Computed values

crystal	symmetry	system	method	remark	result
Sr₄CuAuAs₂	P4/mmm	P4/mmm ordering, 100% unlike pairs	HSE06	-	calculated energy gap 0.5 eV
MnGe3Te4	R-3m	-	PBEsol+SOC	-	largest atomic spin magnetic moment 4.179 μ_B; max. abs. orbital moment on a single atom 0.032 μ_B
CuIn₂AlO₅	P3m1	-	rev-vdW-DF2	-	calculated energy gap 0.0 eV
Cs₂NiBr₅	P4/mmm	-	r²SCAN	doubtful	effective mass of electrons 1.87 m_0
ZrPb	Cmcm	-	HSE06	-	DOS near EF (about ±0.2 eV) 0.412 states/eV per atom; Fermi-surface average of vF 3.695 10⁵ m/s
GdFeGe₂	Cmcm	-	r²SCAN	doubtful: it relaxed to a cell whose proportions differ from the given one's by over 8%	magnetic moment per atom 2.3 μB per atom
IrNiAg₃Pt₂	Cm	lattice fixed to that of IrNiCu₂Ag₃	HSE12	-	calculated energy gap 0.0 eV
FeCo₃Pd	Imm2	-	PBEsol	-	calculated energy gap 0.0 eV
CsRbK₂Pt₂Te₄	C2	-1% (010) biaxial strain	HLE17	-	calculated smallest valence-to-conduction band gap at the same k-point 1.487 eV
ordered Fe₂Ga₀.₅Al₂.₅	P4/mmm	NM calculation	optB86b-vdW	-	DOS near EF (about ±0.4 eV) 0.923 states/eV per atom
BeCd4Se5	I-4	-	r²SCAN	-	formation energy per atom -0.8 eV per atom
XeCl₂	I4/mmm	-	rVV10	doubtful	effective mass of electrons 0.69 m_0